{"compound": "reduced-density amorphous InGaZnO4 (ρ = 5.53 g cm⁻³)", "system": "O atom (neighbours Ga at 1.84 Å (which has 4 O), Ga at 1.87 Å (4 O), In at 2.18 Å (6 O)), quenched structure 4, no defects, broadening of 1 eV, energy axis shifted so the ZnO peak matches experiment", "method": "LAK with a full core hole on r²SCAN geometries", "remark": "not checked against measurements; a learned potential made the glass", "σ_peak (O K-edge absorption, 1st of 3 peaks) [Mb]": 0.97, "O K-edge XAS peak cross-section (peak 2 of 3) [Mb]": 1.16, "O K-edge XANES intensity at the top of peak 3 of 3 (as a cross section) [Mb]": 0.40}
{"compound": "amorphous In-Ga-Zn oxide (In:Ga:Zn = 2:1:1)", "system": "O atom (of a hydroxyl; neighbours In at 2.16 Å (which has 5 O), In at 2.22 Å (6 O); H at 0.980 Å; 0.98 Å from the defect) at interstitial H (charge +1; as a hydroxyl; nearest metals Zn at 2.5 Å, In at 2.6 Å, In at 2.7 Å, In at 2.9 Å and In at 3.2 Å), 1 eV broadening, energy scale calibrated to ZnO's measured peak", "method": "r²SCAN with half a core hole", "remark": "not checked against measurements; a learned potential made the glass", "σ_peak (O K-edge absorption, 1st of 3 peaks) [Mb]": 0.83, "O K-edge XAS peak cross-section (peak 2 of 3) [Mb]": 1.18, "O K-edge XANES intensity at the top of peak 3 of 3 (as a cross section) [Mb]": 0.97}
{"compound": "amorphous oxide with a metal composition of In:Ga:Zn = 1:3:2", "system": "O atom (neighbours Ga at 1.93 Å (which has 4 O), Ga at 1.96 Å (3 O), Ga at 2.01 Å (4 O), In at 2.41 Å (5 O); 2.36 Å from the defect) at an O vacancy (charge 0; the missing O was bonded to 3 Ga; nearest metals Ga at 1.4 Å, Ga at 1.7 Å, Ga at 2.1 Å, Ga at 3.5 Å and Ga at 3.5 Å), 1 eV broadening applied, energy calibrant: measured ZnO peak", "method": "LAK with a full core hole on r²SCAN geometries", "remark": "not checked against measurements; a learned potential made the glass", "σ_peak (O K-edge absorption, 1st of 3 peaks) [Mb]": 1.30, "O K-edge XAS peak cross-section (peak 2 of 3) [Mb]": 0.97, "O K-edge XANES intensity at the top of peak 3 of 3 (as a cross section) [Mb]": 0.77}
{"compound": "amorphous oxide with a metal composition of In:Ga:Zn = 1:1:4", "system": "O atom (neighbours Zn at 1.97 Å (which has 4 O), Zn at 1.99 Å (4 O), Zn at 2.01 Å (4 O), Zn at 2.03 Å (4 O)), quenched structure 3, no defects, broadening of 1 eV, energy axis shifted so the ZnO peak matches experiment", "method": "LAK with a full core hole on r²SCAN geometries", "remark": "not checked against measurements; a learned potential made the glass", "σ_peak (O K-edge absorption, 1st of 2 peaks) [Mb]": 1.39, "O K-edge XAS peak cross-section (peak 2 of 2) [Mb]": 0.46}